Calculated properties

Q: What does r2SCAN meta-GGA give for a substitutional Sc impurity at the Cu site (site 1 of 2) in Cu2ZnSnS4 (CZTS) (space group No. 82) (1 in every 8 substituted)?
A: The unit-cell parameter a is 5.496 Å, the lattice parameter c is 10.90 Å, the mean dopant-site bond length (CN = 4) is 2.461 Å and the per-atom volume change ΔV/V_0 is 3.899 %.

Q: What does r²SCAN+rVV10 give for a substitutional Bi impurity at the Te site (next to 3 Mo) in WMo3S2Te6 (space group No. 44) (1 in every 12 substituted)?
A: The unit-cell parameter a is 3.448 Å, the cell parameter along the b axis is 28.06 Å, the lattice parameter c is 5.956 Å, the mean dopant-site bond length (CN = 3) is 2.853 Å and the per-atom volume change ΔV/V_0 is -0.072 %.

Task: estimate the HSE06 hybrid DFT result for Zn substituting for Tl in NaTl2AlF6 (space group Fm-3m) (1 in 8).
Answer: unit-cell parameter a 8.411 Å and per-atom volume change ΔV/V_0 -0.194 %

Q: What does DFT (PBEsol) give for EuHfS3 (space group No. 62)?
A: The unit-cell parameter a is 7.044 Å, the cell parameter along the b axis is 9.509 Å, the lattice parameter c is 6.451 Å, the theoretical density is 6.558 g/cm^3, the average distance from each atom to its closest neighbor is 2.575 Å and the shortest interatomic distance is 2.496 Å.

Task: estimate the DFT (PBEsol) result for Ti2ZrCo3 (space group No. 123).
Answer: unit-cell parameter a 2.914 Å, lattice parameter c 9.530 Å, theoretical density 7.465 g/cm^3, average distance from each atom to its closest neighbor 2.525 Å and mean nearest-neighbour (NN) distance of cobalt for a coordination number of 4 2.478 Å

Q: What does r2SCAN meta-GGA give for a substitutional Hg impurity at the B site (site 1 of 4) in Ga3AlB4N8 (space group No. 156) (doped with 6.25% mercury)?
A: The unit-cell parameter a is 2.916 Å, the lattice parameter c is 19.15 Å, the mean dopant-site bond length (CN = 4) is 2.086 Å and the per-atom volume change ΔV/V_0 is 3.754 %.

Q: What does DFT (PBEsol) give for a substitutional Co impurity at the Cr site in CaCr2B6 (space group No. 71) (1 in every 6 substituted)?
A: The unit-cell parameter a is 3.029 Å, the cell parameter along the b axis is 6.465 Å, the lattice parameter c is 8.237 Å, the mean dopant-site bond length (CN = 10) is 2.156 Å and the per-atom volume change ΔV/V_0 is -0.501 %.

Q: What does r2SCAN meta-GGA give for CaMg11Pd (space group No. 12)?
A: The unit-cell parameter a is 5.747 Å, the cell parameter along the b axis is 14.40 Å and the lattice parameter c is 7.650 Å.

Q: What does r2SCAN meta-GGA give for Ag substituting for In in Pd9In2Sb (space group P4/mmm) (1 in 8)?
A: The unit-cell parameter a is 3.993 Å, the lattice parameter c is 12.05 Å, the mean dopant-site bond length (CN = 12) is 2.842 Å and the per-atom volume change ΔV/V_0 is -0.225 %.

Task: estimate the r2SCAN meta-GGA result for a substitutional Te impurity at the P site (9-fold site) in Ca2Ni12P7 (space group No. 174) (1 in every 14 substituted).
Answer: unit-cell parameter a 9.065 Å, lattice parameter c 3.686 Å, mean dopant-site bond length (CN = 9) 2.642 Å and per-atom volume change ΔV/V_0 2.567 %

Q: What does DFT (PBEsol) give for Pb3SnS3Se (space group Cm)?
A: The unit-cell parameter a is 7.240 Å, the cell parameter along the b axis is 4.180 Å and the lattice parameter c is 27.41 Å.

Task: estimate the r2SCAN meta-GGA result for a substitutional Co impurity at the Si site in chalcopyrite zinc silicon arsenide (space group No. 122) (1 in every 10 substituted).
Answer: unit-cell parameter a 5.577 Å, lattice parameter c 10.99 Å, mean dopant-site bond length (CN = 4) 2.310 Å and per-atom volume change ΔV/V_0 -0.435 %